DFT results

Task: estimate the r2SCAN result for PdPt3Ge8 in #221.
Answer: ρ 9.681 g/cm³, average nearest-neighbor distance ⟨dNN⟩ 2.606 Å, unit-cell edge length a 6.021 Å and average nearest-neighbor distance at the 4-coordinate Ge site 2.607 Å

Q: What does PBEsol give for ZnSc2SnO6 in #146?
A: The ρ is 5.308 g/cm³, the average nearest-neighbor distance ⟨dNN⟩ is 2.039 Å, the unit-cell edge length a is 5.305 Å, the c-axis lattice parameter is 14.25 Å and the average nearest-neighbor distance at the 6-coordinate Zn site is 2.172 Å.

Q: What does PBEsol give for RuAg7 in #139?
A: The ρ is 10.94 g/cm³, the average nearest-neighbor distance ⟨dNN⟩ is 2.839 Å, the unit-cell edge length a is 5.679 Å, the c-axis lattice parameter is 8.057 Å and the average nearest-neighbor distance at the 12-coordinate Ru site is 2.842 Å.

Q: What does PBEsol give for Ir2TiGa in Fm-3m?
A: The ρ is 14.61 g/cm³, the average nearest-neighbor distance ⟨dNN⟩ is 2.646 Å, the unit-cell edge length a is 6.111 Å and the average nearest-neighbor distance at the 8-coordinate Ti site is 2.646 Å.

Q: What does HSE06 give for AgAuZnSiSe4 in #82?
A: The ρ is 6.132 g/cm³, the average nearest-neighbor distance ⟨dNN⟩ is 2.406 Å, the unit-cell edge length a is 5.607 Å, the c-axis lattice parameter is 12.30 Å and the average nearest-neighbor distance at the 4-coordinate Se site is 2.515 Å.

Task: estimate the r2SCAN result for LaGeTaO6 in #102.
Answer: ρ 7.144 g/cm³, average nearest-neighbor distance ⟨dNN⟩ 1.976 Å, unit-cell edge length a 4.861 Å, c-axis lattice parameter 9.609 Å and average nearest-neighbor distance at the 6-coordinate La site 2.379 Å

Task: estimate the r2SCAN result for Ca2LuAgTe4 in #10.
Answer: ρ 5.966 g/cm³, average nearest-neighbor distance ⟨dNN⟩ 3.078 Å, unit-cell edge length a 7.615 Å, unit-cell parameter b 4.416 Å, c-axis lattice parameter 7.673 Å and interaxial angle β in the conventional cell 109.6 °

Task: estimate the PBEsol result for Ru3Ni in #123.
Answer: ρ 11.84 g/cm³, average nearest-neighbor distance ⟨dNN⟩ 2.587 Å, unit-cell edge length a 2.632 Å, c-axis lattice parameter 7.325 Å and average first-shell bond length around the Ru site 2.736 Å